First-principles data

At the r²SCAN0 level, Cl substituting for S (site 1 of 2) in Al4TeSeS2 (space group P3m1) (1 in 8) (remark: doubtful) shows a total spin moment ms of the cell of 0.500 Bohr magnetons and a maximum spin magnetic moment on a single atom of 0.023 Bohr magnetons.
At the DFT-PBE level, Nb_Ti (site 3 of 4) in TiSiC2 (space group P3m1) (1-in-12 replacement) (remark: doubtful) shows a total spin moment ms of the cell of 0.001 Bohr magnetons and a maximum spin magnetic moment on a single atom of 0.000 Bohr magnetons.
At the DFT-r2SCAN level, a neutral H interstitial in Cs2NaAlCl6 (space group Fm-3m) (30-atom cell) shows a total spin moment ms of the cell of 1 Bohr magnetons and a maximum spin magnetic moment on a single atom of 0.228 Bohr magnetons.
According to DFT-PBEsol, neutral O_i in potassium tetrachloroferrate(III) (KFeCl4) (space group P21/c) (24 atoms per supercell) has a total spin moment ms of the cell of 20 Bohr magnetons and a maximum spin magnetic moment on a single atom of 3.721 Bohr magnetons.
According to DFT-PBEsol, W_Nb in Li2TaNbO6 (space group R3) (1-in-4 replacement) (remark: doubtful) has a total spin moment ms of the cell of 0.333 Bohr magnetons and a maximum spin magnetic moment on a single atom of 0.090 Bohr magnetons.
At the DFT-PBE level, neutral W_Se in WMoS2Se2 (space group P-6m2) (24 atoms per supercell) shows a total spin moment ms of the cell of 2 Bohr magnetons and a maximum spin magnetic moment on a single atom of 0.997 Bohr magnetons.
According to DFT-PBE, N_O (site 4 of 4) in BaPbTi2O6 (space group Pmm2) (8.33% N substitution) has a total spin moment ms of the cell of 1 Bohr magnetons and a maximum spin magnetic moment on a single atom of 0.257 Bohr magnetons.
According to DFT-PBEsol, a neutral La vacancy in LaAlO3 (space group Imma) (40-atom cell) (remark: doubtful: the moment doesn't fit the electron count, so bands are partly filled on this k-mesh) has a total spin moment ms of the cell of 0.862 Bohr magnetons and a maximum spin magnetic moment on a single atom of 0.041 Bohr magnetons.
At the DFT-PBEsol level, C_N (site 8 of 8) in Si5GeN8 (space group Cc) (1-in-16 replacement) shows a total spin moment ms of the cell of 0.999 Bohr magnetons and a maximum spin magnetic moment on a single atom of 0.353 Bohr magnetons.
At the DFT (LDA) level, C_N (site 1 of 2) in boron nitride (BN) (space group P-6m2) (12.5% C substitution) shows a total spin moment ms of the cell of 0.919 Bohr magnetons and a maximum spin magnetic moment on a single atom of 0.358 Bohr magnetons.
At the DFT-r2SCAN level, Al_Si in GeSiO4 (space group C2) (12.5% Al substitution) shows a total spin moment ms of the cell of 1 Bohr magnetons and a maximum spin magnetic moment on a single atom of 0.235 Bohr magnetons.
At the DFT-PBE level, a neutral Si vacancy (site 3 of 3) in ZrSi5C6 (space group R3) (24-atom cell) (remark: doubtful: the moment doesn't fit the electron count, so bands are partly filled on this k-mesh) shows a total spin moment ms of the cell of 1.842 Bohr magnetons and a maximum spin magnetic moment on a single atom of 0.193 Bohr magnetons.
According to WC, S_I (site 2 of 2) in Cs2SnBr3I3 (space group Fmm2) (16.7% S substitution) has a total spin moment ms of the cell of 1 Bohr magnetons and a maximum spin magnetic moment on a single atom of 0.301 Bohr magnetons.
According to PBE0, Hf_Ta in M'-yttrium tantalate (space group P2/c) (1-in-4 replacement) has a total spin moment ms of the cell of 1 Bohr magnetons and a maximum spin magnetic moment on a single atom of 0.297 Bohr magnetons.
At the r²SCAN+D3(BJ) level, neutral V_H in LiF2H (space group R-3m) (32-atom supercell, -2% in-plane biaxial strain, (0001)-oriented in the ordered crystal's frame) shows a total spin moment ms of the cell of 1 Bohr magnetons and a maximum spin magnetic moment on a single atom of 0.382 Bohr magnetons.
At the DFT-HSE06 level, Cl_S (site 1 of 2) in Mg6S2Se3Te (space group P3m1) (1-in-6 replacement) (remark: doubtful) shows a total spin moment ms of the cell of 0.500 Bohr magnetons and a maximum spin magnetic moment on a single atom of 0.010 Bohr magnetons.
According to DFT-r2SCAN, neutral V_Zr (site 1 of 2) in Zr2GeSiO8 (space group I-4) (24 atoms per supercell) has a total spin moment ms of the cell of 4 Bohr magnetons and a maximum spin magnetic moment on a single atom of 0.551 Bohr magnetons.
According to DFT-r2SCAN, neutral V_Mg in MgZn3O4 (space group P3m1) (32 atoms per supercell) (remark: doubtful: the moment doesn't fit the electron count, so bands are partly filled on this k-mesh) has a total spin moment ms of the cell of 1.722 Bohr magnetons and a maximum spin magnetic moment on a single atom of 0.329 Bohr magnetons.
At the LDA+U level, Ni_Cu in gamma-cuprous bromide (space group F-43m) (1-in-16 replacement) shows a total spin moment ms of the cell of 1 Bohr magnetons and a maximum spin magnetic moment on a single atom of 0.836 Bohr magnetons.
At the DFT (LDA) level, neutral V_Co in LiSr2CoN2 (space group P42/mnm) (24 atoms per supercell) (remark: doubtful: the moment doesn't fit the electron count, so bands are partly filled on this k-mesh) shows a total spin moment ms of the cell of 6.31 Bohr magnetons and a maximum spin magnetic moment on a single atom of 1.575 Bohr magnetons.
According to DFT-PBEsol, Ti substituting for V in VOF (space group R-3m) (1 in 8) has a total spin moment ms of the cell of 15 Bohr magnetons and a maximum spin magnetic moment on a single atom of 1.957 Bohr magnetons.
According to vdW-DF-cx, Ga_Hf (site 1 of 2) in HfSeS (space group P3m1) (1-in-8 replacement) (remark: doubtful) has a total spin moment ms of the cell of 0.406 Bohr magnetons and a maximum spin magnetic moment on a single atom of 0.056 Bohr magnetons.
At the DFT-HSE06 level, neutral Li_i in Hf4ZrTi3S16 (space group P-3m1) (24 atoms per supercell) (remark: doubtful) shows a total spin moment ms of the cell of 0.001 Bohr magnetons and a maximum spin magnetic moment on a single atom of 0.003 Bohr magnetons.
At the DFT-PBEsol level, Pb substituting for Al in AlP (space group I-4m2) (under -2% of biaxial strain in the (001) plane, 1 in 16) (remark: doubtful: the moment doesn't fit the electron count, so bands are partly filled on this k-mesh) shows a total spin moment ms of the cell of 0.778 Bohr magnetons and a maximum spin magnetic moment on a single atom of 0.083 Bohr magnetons.
According to DFT-PBEsol, N_O (3-fold site) in MgZnGe2O6 (space group R3) (1-in-24 replacement) has a total spin moment ms of the cell of 1 Bohr magnetons and a maximum spin magnetic moment on a single atom of 0.531 Bohr magnetons.
At the DFT-PBEsol level, neutral V_Zn in zinc silicon nitride (ZnSiN2) (space group R3m) (28 atoms per supercell) (remark: doubtful: the moment doesn't fit the electron count, so bands are partly filled on this k-mesh) shows a total spin moment ms of the cell of 0.953 Bohr magnetons and a maximum spin magnetic moment on a single atom of 0.085 Bohr magnetons.
According to revPBE+D3, Li_Mg (site 1 of 2) in clinoenstatite-type magnesium metagermanate (25% Li substitution) has a total spin moment ms of the cell of 1 Bohr magnetons and a maximum spin magnetic moment on a single atom of 0.256 Bohr magnetons.
According to DFT-PBE, In substituting for Hf in pyrochlore Y2Hf2O7 (space group Fd-3m) (1 in 8) has a total spin moment ms of the cell of 0.995 Bohr magnetons and a maximum spin magnetic moment on a single atom of 0.101 Bohr magnetons.
According to DFT-PBEsol, a neutral Sn vacancy in Mg2SnGeO6 (space group R3) (40-atom cell) has a total spin moment ms of the cell of 4 Bohr magnetons and a maximum spin magnetic moment on a single atom of 0.498 Bohr magnetons.
At the BLYP level, neutral Zr_Na (site 2 of 2) in Na3ZrF8 (space group Cmcm) (24 atoms per supercell) shows a total spin moment ms of the cell of 1 Bohr magnetons and a maximum spin magnetic moment on a single atom of 0.310 Bohr magnetons.
According to r²SCAN+rVV10, C_N (next to 1 In and 5 Sc) in Sc3InN4 (space group P4/mmm) (1-in-16 replacement) (remark: doubtful: the moment doesn't fit the electron count, so bands are partly filled on this k-mesh) has a total spin moment ms of the cell of 0.738 Bohr magnetons and a maximum spin magnetic moment on a single atom of 0.236 Bohr magnetons.
According to LAK, Bi_Ti in zirconium titanate (ZrTiO4) (space group I-4m2) (-1% (001) epitaxial strain, dopant fraction 1/5) has a total spin moment ms of the cell of 1 Bohr magnetons and a maximum spin magnetic moment on a single atom of 0.175 Bohr magnetons.